Simulation summary

MACE-MPA-0 (machine-learned potential) run on Ti₂TaCo₈Al [Pmm2], niobium substitutional on titanium (next to 2 Al, 12 Co and 2 Ti), 1 out of 4 finished: substitutional energy = 0.4 eV
MS0 run on (110) TaAu₄ surface [I4/mmm], film 8.2 angstroms in thickness finished: electronic density of states near the Fermi level (within about 0.2 eV) = 0.600 states/eV per atom
r²SCAN run on (112̄0) W₂MoCrN₄ surface [P6̄m2], film 5.6 angstroms in thickness finished: nearest-neighbor distance averaged over all atoms = 2.018 angstrom, extent of the slab's atomic coordinates along the surface normal = 4.085 angstrom, separation of the closest pair of atoms = 1.921 angstrom
PBEsol run on Ba₄Ag₂O [P2₁/m] finished: electronic density of states near the Fermi level (within about 0.4 eV) = 0.709 states/eV per atom, G_Hill = 7.41 GPa, VRH Young's modulus = 19.52 GPa, Poisson's ratio from the Hill-averaged bulk and shear moduli = 0.317, speed of sound (longitudinal, polycrystalline) = 2.351 km/s, polycrystalline transverse sound velocity = 1.217 km/s
SCAN run on Sc₆ZrSe₈ [I4/mmm], neutral selenium vacancy (6-fold site), relative to the pure elements, supercell of 30 atoms (remark: doubtful: it includes the strain energy of another functional's geometry) finished: formation energy = 3.9 eV
WC run on (110) Pd₃ZnIn₂ surface [P4/mmm], film 11.2 angstroms in thickness (remark: doubtful: it includes the strain energy of another functional's geometry) finished: surface energy γ = 1.2 J/m^2
SevenNet-l3i5 (machine-learned potential) run on Ir₂Cu₂S₅O [P1] finished: G_Hill = 19.84 GPa, VRH Young's modulus = 54.77 GPa, maximum zone-centre phonon frequency ω_max of the modelled cell = 533.0 cm⁻¹, Poisson's ratio from the Hill-averaged bulk and shear moduli = 0.380, speed of sound (longitudinal, polycrystalline) = 3.877 km/s, polycrystalline transverse sound velocity = 1.704 km/s
HLE16 run on (100) RbLiCl₂ surface [Cmcm], film 10.2 angstroms in thickness finished: theoretical band gap = 6.0 eV
PBEsol+DMFT run on C11b Ti₂Pd finished: long-time d-shell moment in the paramagnet (maximum over sites) = 0.111 μ_B, maximum short-time (τ = 0) d-shell moment = 1.664 μ_B
r²SCAN run on Y3Fe2Ge7 [P2/m], Si substituting for Ge (site 4 of 4), 1 in 14 finished: substitutional energy = -0.2 eV
HSE06 run on (100) Rb₄IrO₄ surface [I4/m], film 8.2 angstroms in thickness (remark: not the ground state) finished: largest on-site spin moment = 1.408 μ_B
PBEsol run on SrPd2ZnGa [I-4m2], neutral Zn vacancy, 25-atom cell finished: electronic density of states near the Fermi level (within about 0.4 eV) = 0.446 states/eV per atom
WC run on NaFeF3 [Pnma] (remark: doubtful: it includes the strain energy of another functional's geometry) finished: ΔHf = -2.3 eV/atom
MACE-MPA-0 (machine-learned potential) run on Cd2OS [Pnma], Hg substituting for Cd (4-fold site), 1 in 16 (remark: doubtful: it relaxed to a cell whose proportions differ from the given one's by over 8%) finished: substitutional energy = 1.4 eV
PET-OMat-S (machine-learned potential) run on Rb2TiBrI5 [I4mm], neutral Ti vacancy, 36-atom cell, from the pure elements (remark: doubtful: the cell's symmetry or starting geometry may have kept it from a lower structure) finished: formation energy = 4.6 eV
EAM (force field) run on CoNi₅Cu₁₀ [Cmmm] finished: polycrystalline transverse sound velocity = 2.732 km/s, Debye temperature from elastic constants = 401.7 K
WC run on MnRu₅Ga₄ [P4/mmm] finished: electronic density of states near the Fermi level (within about 0.2 eV) = 0.746 states/eV per atom, spin polarisation near the Fermi level = 16.68 %, largest on-site spin moment = 2.833 μ_B
LDA run on ZrTiVN₃ [P3m1], carbon substitutional on nitrogen (next to 3 V and 3 Zr), with 16.7% carbon finished: electronic density of states near the Fermi level (within about 0.4 eV) = 0.488 states/eV per atom
SevenNet-l3i5 (machine-learned potential) run on Hf₂Co₃Al [P6₃/mmc] finished: bulk modulus B0 = 170 GPa
r²SCAN+rVV10 run on TiFe₂Al [P4/mmm], neutral titanium vacancy, relative to the pure elements, supercell of 32 atoms (remark: doubtful: it includes the strain energy of another functional's geometry) finished: formation energy = 2.9 eV
r²SCAN-L run on NiAs-type SnCu [P63/mmc] finished: electronic density of states near the Fermi level (within about 0.4 eV) = 0.336 states/eV per atom
HISS run on (110) Rb₂KRhF₆ surface [Fm3̄m], film 9.4 angstroms in thickness finished: CBM depth below vacuum = 1.7 eV
HISS run on (010) Li₂CaBr₄ surface [C2/m], film 8.5 angstroms in thickness (remark: doubtful: it includes the strain energy of another functional's geometry) finished: surface energy γ = 0.3 J/m^2
r²SCAN run on Ta₂Co₃Ni₃Al₄ [I4/mmm] (remark: doubtful: the average over energy may be far from the value at the Fermi level itself, and can even change the other way) finished: electronic density of states near the Fermi level (within about 0.4 eV) = 0.644 states/eV per atom